Computed values

r²SCAN gives BiInSe3 in R3m a density of 6.57 g/cm³, an energy above competing phases of 14 meV/atom and a cohesive energy of 3.00 eV/atom.
r2SCAN+rVV10 predicts that Nb5Al in Cmmm has a density of 7.76 g/cm³, an energy above competing phases of 44 meV/atom, a cohesive energy of 6.39 eV/atom and a states at Fermi level of 0.84 per eV per atom.
r²SCAN gives CaPtAl2 in Cmcm a density of 6.01 g/cm³, an energy above competing phases of -24 meV/atom, a cohesive energy of 4.67 eV/atom and a states at Fermi level of 0.38 per eV per atom.
r²SCAN predicts that germanium-II (no spin) has a density of 6.46 g/cm³, a cohesive energy of 3.51 eV/atom and a states at Fermi level of 0.356 per eV per atom. When Ge (cubic, Fd-3m) is measured, the density is 5.323 g/cm³ (298 K). When Ge (phase not stated) is measured, the cohesive energy is 375 kJ/mol, or 3.89 eV per atom (standard atomisation enthalpy at 298 K).
r²SCAN predicts that Cu2CdGeTe4 in I-42m has a density of 5.96 g/cm³, an energy above competing phases of 12 meV/atom and a cohesive energy of 2.96 eV/atom. Experiment gives it a density of 6.05 g/cm³ (tetragonal).
r²SCAN predicts that Tl3GdI6 in P21/c has a density of 5.79 g/cm³, an energy above competing phases of 1 meV/atom and a cohesive energy of 2.88 eV/atom.
GGA-PBEsol predicts that Mo2SbS2 in P21/m has a density of 6.79 g/cm³, an energy above competing phases of -16 meV/atom and a states at Fermi level of 0.34 per eV per atom.
r²SCAN gives AuBi2 in Pa-3 a density of 12.04 g/cm³, an energy above competing phases of 3 meV/atom, a cohesive energy of 2.67 eV/atom and a states at Fermi level of 0.49 per eV per atom.
HSEsol gives La17MnSn6O36 in P1 a density of 6.14 g/cm³ and an energy above competing phases of 120 meV/atom.
r²SCAN gives LaRu2Si2N in I4/mmm a density of 7.10 g/cm³, an energy above competing phases of 5 meV/atom, a cohesive energy of 6.14 eV/atom and a states at Fermi level of 0.22 per eV per atom.
r²SCAN predicts that Mg8AlSb7F40 in P1 has a density of 4.05 g/cm³, an energy above competing phases of 53 meV/atom and a cohesive energy of 4.36 eV/atom.
r²SCAN predicts that Tb3InC in Pm-3m has a density of 8.33 g/cm³, an energy above competing phases of -128 meV/atom and a states at Fermi level of 0.09 per eV per atom.
r²SCAN predicts that LaInO in P4/nmm has a density of 6.25 g/cm³, an energy above competing phases of 29 meV/atom, a cohesive energy of 5.34 eV/atom and a states at Fermi level of 0.48 per eV per atom.
r²SCAN predicts that ScNiCu2 in I4/mmm has a density of 7.25 g/cm³, an energy above competing phases of 58 meV/atom, a cohesive energy of 4.37 eV/atom and a states at Fermi level of 0.43 per eV per atom.
r²SCAN gives Mg2Ag5Sn in Pbam a density of 7.97 g/cm³, an energy above competing phases of 25 meV/atom, a cohesive energy of 2.73 eV/atom and a states at Fermi level of 0.28 per eV per atom.
r²SCAN predicts that Ba5Ag2Au2 in Cmce has a density of 6.42 g/cm³, an energy above competing phases of 32 meV/atom, a cohesive energy of 2.98 eV/atom and a states at Fermi level of 0.76 per eV per atom.
r2SCAN+rVV10 gives Ag2GeTeS2 in Cmc21 a density of 5.36 g/cm³, an energy above competing phases of 46 meV/atom and a cohesive energy of 3.37 eV/atom.
r²SCAN gives Nb3Mo in Pm-3n a density of 8.79 g/cm³, an energy above competing phases of 137 meV/atom, a cohesive energy of 6.17 eV/atom and a states at Fermi level of 1.28 per eV per atom.
r²SCAN gives Ba3Hf2Se7 in I4/mmm a density of 6.08 g/cm³, an energy above competing phases of 43 meV/atom and a cohesive energy of 5.01 eV/atom.
r2SCAN+U+rVV10 gives Cr2Ta2O11 in R-3m a density of 5.08 g/cm³ and an energy above competing phases of 29 meV/atom.
r2SCAN+rVV10 predicts that rocksalt scandium bismuthide in Fm-3m has a density of 7.88 g/cm³, an energy above competing phases of 6 meV/atom, a cohesive energy of 4.24 eV/atom and a states at Fermi level of 0.16 per eV per atom.
r2SCAN+U predicts that BaDy2NiO5 in Immm has a density of 8.13 g/cm³ and an energy above competing phases of 6 meV/atom.
r²SCAN predicts that Sr6In2N in Fm-3m has a density of 4.12 g/cm³, an energy above competing phases of -1 meV/atom, a cohesive energy of 2.79 eV/atom and a states at Fermi level of 0.56 per eV per atom.
r2SCAN+rVV10 predicts that VSe5 in P-1 has a density of 5.01 g/cm³ and a cohesive energy of 3.47 eV/atom.